Simulation summary

With r2SCAN molecular dynamics, we obtain for one impact of a neutral 50 eV Ar atom on α-quartz SiO2(0001) with 9.7 geminal silanols per nm² (incident along the normal, aimed at a point 0.1 Å from the highest Si atom, on a line that passes 1.36 Å from O at the top and 1.42 Å from O 0.2 Å below the top, slab at 0 K) (remark: not checked against measurements; one trajectory, not a mean) a number of lost slab bonds between the atoms that remain, after relaxing of 1 and a post-relaxation number of new bonds between the remaining slab atoms of 2. With DLPNO-CCSD(T)/CBS//B3LYP-D4 plus ωB97M-V/SMD solvation with no outer waters and a literature proton hydration energy, we obtain for the reaction [Sn(C<sub>2</sub>H<sub>3</sub>O<sub>2</sub>)(OH)<sub>3</sub>(H<sub>2</sub>O)<sub>2</sub>](aq) ⇌ [Sn(C<sub>2</sub>H<sub>3</sub>O<sub>2</sub>)(OH)<sub>4</sub>(H<sub>2</sub>O)]⁻(aq) + H⁺(aq) (ligand, in any protonation state: acetate) (remark: the same calculation in ωB97M-V/SMD missed its lab check; the method's mean absolute error on like measurements is 4.4 log units) an acid ionization constant (pK_a) at 25 °C of 4.1. Calculations on the band of the antisymmetric Ga-N stretch of N bonded to three Ga and Hf (mixed with the skeletal bend at Ga bonded to four N; the 3rd highest in wavenumber of 3 such; 3 modes per cell) at the reacting site after the step Hf(NMe2)4 → Hf(NMe2)3* + NMe2* on clean GaN(10-10) (simulation cell of 1.0 nm²) with rev-vdW-DF2 (remark: the product may have lower forms) yield a mean bond distance of the stretching bonds of 2.044 Å. Calculations on hydrolytic Si–Cl bond cleavage by aqueous acid (H<sub>3</sub>O⁺) in the Si(SiH<sub>3</sub>)<sub>3</sub>–Cl cluster model of halogen-etched Si (2 added explicit waters, c(etchant) = 1 mol/L, along the associative path) with DLPNO-CCSD(T)/CBS//B3LYP-D4 plus ωB97M-V/SMD solvation (remark: this method missed its lab check; rough, as its top isn't a saddle; probably too high, as the hydronium must stay beside the bond) yield an overall free-energy barrier ΔG‡ (25 °C, largest climb from the reactants or any earlier minimum) of 92.0 kJ mol⁻¹ and a log₁₀(k<sub>TST</sub>/s⁻¹) per bond (25 °C, [etchant] = 1 M) of -3.3. With RPBE, we obtain for interstitial B at the 1/2⟨110⟩ edge dislocation in nickel [Fm-3m] (1/2⟨110⟩(111) slip system, dislocation line along ⟨112⟩, one defect every 8.7 Å along the dislocation) a distance between B and its closest neighboring atom in the bulk of 1.91 Å, a Löwdin charge of B in the bulk of -1.12 e and a Hirshfeld moment on the B atom in the bulk crystal of 0.03 μ_B. Calculations on the reaction HBr(g) → HBr(surface, split or whole) on HBr-adsorbed a-Al<sub>2</sub>O<sub>3</sub> (0.9 HBr/nm², initially bare surface) (cell area 1.11 nm²) with HSE06//r2SCAN+rVV10 (remark: not checked against measurements; a rebuilt layer, which a real surface needn't reach; one patch of a glass that a learned potential made) yield an average ΔE of reaction over the coverage range from zero to the present coverage of -2.32 eV. With r2SCAN+rVV10 on rev-vdW-DF2 geometries, we obtain for an ordered monolayer of the carboxylic acid C12H25NO2 (R-COOH → RCOO* + H*, R = 11-aminoundecyl, H* on a surface anion) on clean rutile SnO<sub>2</sub> (110) surface (areal density 3.11 nm⁻², 2-molecule supercell) (remark: not checked against measurements; sensitive to the slab's thickness) a SAM formation energy per molecule vs the unfunctionalized surface and gas-phase precursor (negative if exothermic) of -3.54 eV. With hybrid DFT (HSE06), we obtain for a missing O atom near the interface of noncrystalline Al<sub>2</sub>O<sub>3</sub> with the β-Ga<sub>2</sub>O<sub>3</sub>(-201) surface (3-coordinated site (all Al) in amorphous Al<sub>2</sub>O<sub>3</sub>, 5.0 Å away from interface 1) (remark: one site in one model; this method missed its lab check) a 27Al isotropic hyperfine interaction at the main spin-bearing atom, charge state +1 of 779.6 MHz. With r2SCAN+rVV10, we obtain for Hf<sub>0.5</sub>Zr<sub>0.5</sub>O<sub>2</sub> (polar orthorhombic Pca2₁) doped with Be on 3.12% of the cation sublattice and charge-balanced by vacancies on 1.56% of O sites (biaxially strained (-2%) (111) film, single Zr<sub>16</sub>Hf<sub>15</sub>BeO<sub>63</sub> SQS, coherent polarization reversal by exchange of the polar and nonpolar spacer layers) (remark: not checked against measurements) an energy barrier to polarisation reversal, ΔE<sub>b</sub> of 39.5 meV per formula unit, an energy offset of the reversed-polarization state from the starting state, without dopant migration of 14.2 meV per formula unit, a switched charge density along c divided by two (P<sub>s</sub>) of 51.9 μC/cm2 and an out-of-plane P<sub>s</sub> of 31.0 μC/cm2. Calculations on the Ar<sub>i</sub> defect in hexagonal germanium(IV) oxide with DFT (r2SCAN) yield a closest argon–oxygen distance, charge state 0 of 2.54 Å. Calculations on an O atom (bonded to 4 Zn at 1.97 to 2.03 Å) in amorphous In-Zn-O with In:Zn = 1:2 (defect-free quenched configuration #4) with LAK on r2SCAN geometries (remark: such values missed their lab check; a learned potential made the glass) yield a nuclear quadrupole coupling constant C_Q of ¹⁷O of -2.27 MHz. Calculations on AlHF<sub>2</sub> on Al-terminated Ni<sub>2</sub>Al<sub>3</sub>(10-11) with detailed balance with unit sticking on optB88-vdW//rev-vdW-DF2 (remark: the same calculation in rev-vdW-DF2 missed its lab check on binding energies) yield a lg(k<sub>des</sub>/s⁻¹) at T = 200 °C of -7.9, a lg(k<sub>des</sub>/s⁻¹) at T = 300 °C of -3.6 and a lg(k<sub>des</sub>/s⁻¹) at T = 400 °C of -0.5. Calculations on an extra Ge atom in organosilicate glass (SiCOH) with one methyl group to each Si (charge 0, mean over cells) with r2SCAN+rVV10 on r2SCAN geometries (remark: not checked against measurements; the glass is a bond-switching model; a lower path may be missing) yield a diffusion barrier for 10 Å of travel starting at the global-minimum site of 2.77 eV. Calculations on Cr on La's site in hexagonal La2O3 [P-3m1] (charge 0, spin 3/2, about Cs symmetry, nucleus: O with 1 Cr at 1.86 Å and 3 La at 2.37 to 2.39 Å, 1.86 Å from the atom with the most spin) with hybrid DFT (HSE06) yield an isotropic part of the ¹⁷O hyperfine tensor of 1.14 MHz, an anisotropic part b of the ¹⁷O hyperfine interaction (A∥ = a<sub>iso</sub> + 2b) of 3.58 MHz, an e²qQ/h for ¹⁷O of -3.43 MHz, a η of 0.15, a net spin within the atom's Voronoi cell of 0.033 electrons and a s-orbital spin population in the atom's PAW sphere of -0.001 electrons. Calculations on the transfer of one hydrogen atom from HCOOH* to the surface, leaving COOH*, on Mo(110) initially covered with 2.3 EtCp groups/nm² (A = 1.75 nm²) with harmonic transition-state theory on rev-vdW-DF2 (remark: this method missed its lab check on clean surfaces' barriers; the barrier may be far too high, as the path may not begin at the reactant's lowest pose) yield a base-10 logarithm of the forward reaction rate constant in s⁻¹ at 200 °C of 10.3, a base-10 logarithm of the forward reaction rate constant in s⁻¹ at 300 °C of 10.9, a base-10 logarithm of the forward reaction rate constant in s⁻¹ at 400 °C of 11.3 and a log10(k<sub>rev</sub>/s⁻¹) at 300 °C, per site at unit coverages of 6.8. With hybrid DFT (HSE06), we obtain for a Li<sub>Al</sub>-Y<sub>Al</sub> pair in wurtzite aluminium nitride (most stable configuration of each charge state) (remark: not checked against measurements) a ΔV<sub>rel</sub> (q = -1, E<sub>F</sub> = E<sub>V</sub>) of 14.3 Å3, a relaxation volume at charge -1, Fermi level at the bottom of the conduction band of 7.3 Å3, a rate of change of the formation energy with equibiaxial tensile strain in (001), charge -1, Fermi level at the top of the valence band of -552 meV/%, a minimum ∂E<sub>form</sub>/∂ε over orientations, uniaxial tension along [100] with lateral relaxation, charge state -1, Fermi level at E<sub>v</sub> of -200 meV/% and a max. dE_f/dε over orientations (uniaxial stress ∥ [100], tensile ε > 0, q = -1, E<sub>F</sub> = E<sub>VBM</sub>) of -188 meV/%. With transition-state theory on r2SCAN+rVV10, we obtain for an individual Cu adatom at the Zn(0001) B-step with triangular microfacets (remark: this method missed its lab check on barriers; only a scale, as the barrier is under 3 kT) a per-path rate constant for adatom hopping on the terrace at 25 °C of 6.2e+11 s⁻¹, a per-path rate constant for adatom hopping on the terrace at 100 °C of 8.2e+11 s⁻¹, a per-path rate constant for adatom hopping on the terrace at 250 °C of 1.1e+12 s⁻¹ and a per-path rate constant for adatom hopping on the terrace at 400 °C of 1.3e+12 s⁻¹. With PBEsol on HSE06 geometries, we obtain for a B<sub>N</sub>-Va<sub>N</sub> pair in hexagonal boron nitride (at the measured lattice, charge 0, spin 1/2, about Cs symmetry, nucleus: B with 2 N at 1.43 to 1.46 Å, 3.56 Å from the atom with the most spin) an a<sub>iso</sub>(¹¹B) of -6.71 MHz, an axial part b of the boron-11 hyperfine tensor (where A∥ = a + 2b) of 1.61 MHz, a C<sub>Q</sub>(¹¹B) of 3.31 MHz and a net spin within the atom's Voronoi cell of 0.026 electrons. Calculations on GaAlAs<sub>2</sub>:C (P-4m2, [C] = 3.4×10²⁰ cm⁻³, 1.56% of As sites) (non-SOC calculation, ordered alloy host at its undoped r2SCAN lattice constants, periodic neutral impurity array) with DFT (r2SCAN) (remark: the same calculation in HSE06 missed its lab check) yield a theoretical hole-induced band gap change in the pristine host (jellium model, equal carrier density) of 0.007 eV, an optical gap widening in a charged cell of the undoped host with as many holes and a uniform negative background of 0.173 eV, an optical effective mass of the undoped host with the same number of holes in a jellium background of 0.469 m_e and an unscreened free-carrier plasma energy of the dopant-free host under p-type jellium doping to the same carrier concentration of 1.00 eV. With RPBE//r2SCAN+rVV10, we obtain for the etch step *GaCl + Cl2(g) → *GaCl-Cl + Cl (on 1 As), where Cl is shared with Ga (Cl2 splitting its Cl-Cl bond; once the site has reacted with 1 Cl2) on pristine GaAs(110) (in-plane cell area of 1.35 nm²) (remark: not checked against measurements; a barrierless path may exist; a higher saddle may lie on the way; a lower path may exist; the molecule first splits at other atoms; the saddle covers only a later part of the step) an activation energy relative to the start of the reaction path of 0.71 eV and a saddle-point energy relative to the separated-reactant asymptote of -1.17 eV. Calculations on SiHCl<sub>3</sub>* dissociating to SiHCl<sub>2</sub>* + Cl* on Co/Si-terminated CoSi(100) at 1.3 iPr-amd/nm² (1.56 nm² cell, iPr-amd: N,N'-diisopropylacetamidinate) with harmonic transition-state theory on optB88-vdW//rev-vdW-DF2 (remark: the same calculation in rev-vdW-DF2 missed its lab check on clean surfaces' barriers; any barrier to entering the layer is left out; the saddle is mainly another motion than the bond's breaking) yield a common logarithm of the reaction probability per surface collision from the gas phase at 300 °C, layer blocking not included of -0.2. With r2SCAN on r2SCAN+rVV10 geometries, we obtain for one CO2 molecule in amorphous phase of GeSe<sub>2</sub> (most favorable site in one cell, center to nearest glass atom 3.47 Å before insertion, shortest contact after insertion 3.31 Å for O–Se) (remark: not checked against measurements; a learned potential made the glass) a solution energy E<sub>sol</sub> (gas-phase reference, negative = bound) of -0.21 eV. With ωB97X-D3(BJ), we obtain for the transition state of the gas-phase ligand metathesis of MoO<sub>2</sub>Cl<sub>2</sub> with BBr<sub>3</sub> yielding MoO<sub>2</sub>BrCl and BBr<sub>2</sub>Cl (step 2 of 2 on the singlet surface) an imaginary-mode wavenumber (magnitude) of 131 cm⁻¹ and a total Hirshfeld charge of the reactant 1 fragment of 0.09 e. Calculations on the aqueous cleavage of the Ti-O bond of Ti(OH)3-OTi(OH)3 (a cluster model of TiO2) by H2SO4 (3 further explicit waters, etchant at 1 mol/L, its parts already together, a path on which the metal first binds the new group) with ωB97M-V/SMD//B3LYP-D4 (remark: this method missed its lab check; no saddle was found, so a constrained structure stands in for it; includes the metal's uptake of water; the metal may hold too few waters; forms with a further bridge, which can be much lower, were left out) yield a free energy of the Ti–O bond-forming transition state TS1 relative to the isolated reactants at 25 °C of -30.0 kJ mol⁻¹. With harmonic transition-state theory on r2SCAN+rVV10//rev-vdW-DF2, we obtain for the reaction Ru(acac)2(CO)2* + O* → Ru(CH3C(O)CHC(CH2)O)(acac)(CO)2* + OH* on Ru(0001) precovered with 7.5 O per nm² (1.59 nm² cell, acac: acetylacetonate) (remark: the same calculation in rev-vdW-DF2 missed its lab check on clean surfaces' barriers; may be too fast, as any rise to the separated fragments isn't counted) a base-10 logarithm of the per-site forward rate constant in s⁻¹ at 200 °C and unit coverages of 3.1, a base-10 logarithm of the per-site forward rate constant in s⁻¹ at 300 °C and unit coverages of 4.8 and a base-10 logarithm of the per-site forward rate constant in s⁻¹ at 400 °C and unit coverages of 6.0. With DFT (r2SCAN), we obtain for the F-43m phase of BAs with Mg-for-B substitution at 3.12% of the B positions (doping level 1.1×10²¹ cm⁻³) (periodic neutral impurities, r2SCAN lattice of the undoped host, spin-orbit coupling neglected) (remark: not checked against measurements) a spectral weight of the unfolded band at the Fermi surface of 64 %, a projection of the band onto Mg atoms at the Fermi surface of 2.7 % and a contribution of the replaced host atom to the band at the Fermi surface before doping of 1.4 %. Calculations on an O atom (bonded to 4 Ga at 1.96 to 2.15 Å) in amorphous Ga-Zn-O with Ga:Zn = 5:1 (defect-free quenched configuration #3) with r2SCAN with semicore states (remark: such values missed their lab check; a learned potential made the glass) yield a nuclear quadrupole coupling constant C_Q of ¹⁷O of 1.87 MHz. With DFT (r2SCAN), we obtain for an O atom (bonded to 3 In and 1 Zn; 3.56 Å from the defect) at interstitial H (charge -1; as a hydroxyl; nearest metals Zn at 2.5 Å, In at 2.6 Å, In at 2.6 Å, Ga at 2.6 Å and In at 2.9 Å) in amorphous In-Ga-Zn oxide (In:Ga:Zn = 3:1:1) (remark: such values missed their lab check; a learned potential made the glass; metals trap two of the electrons, and in HSE06 such forms are almost never as stable as charge +1; includes a lasting rearrangement of the glass) a nuclear quadrupole coupling constant C_Q of ¹⁷O of 1.79 MHz and a quadrupole asymmetry parameter η of 0.52. Calculations on the Pt<sub>i</sub> defect in IGZO [R3m] (using elemental reference phases for the atomic chemical potentials) with hybrid DFT (HSE06) (remark: a lower state may be missing; a hybrid suits this metal reservoir poorly; not checked against measurements) yield a defect formation energy at the valence band maximum (q = +2) of -0.35 eV and a defect formation energy at the valence band maximum (q = 0) of 4.48 eV. With hybrid DFT (HSE06), we obtain for interstitial Al in α-Si3N4 [P31c] (with the pure elements as reservoirs) (remark: a lower state may be missing; an unsure finite-size correction; not checked against measurements) a defect formation energy at the valence band maximum (q = -5) of 29.57 eV. Calculations on antipolar orthorhombic Pbca ZrO<sub>2</sub> with a lanthanum cation fraction of 6.25% and a compensating oxygen-vacancy concentration of 1.56% of O sites (coherent with the (001) plane of the polar phase at -1% biaxial strain, in its own most stable orientation, one SQS supercell (Zr<sub>30</sub>La<sub>2</sub>O<sub>63</sub>)) with DFT (r2SCAN) (remark: not checked against measurements) yield an energy relative to the polar orthorhombic Pca2_1 film of -8.1 meV per formula unit. Calculations on the recoil ejection of O from the surface of initially bare TiN(100), then modified (added O: 22.4 per nm²) (kick along the outward normal to the O atom, which has 2 O-Ti bonds to the surface and is outermost, 0.71 nm² cell at 0 K) with PBEsol on r2SCAN geometries (remark: not checked against measurements) yield an E<sub>removal</sub> (neutral O to infinite separation, unrelaxed) of 9.20 eV.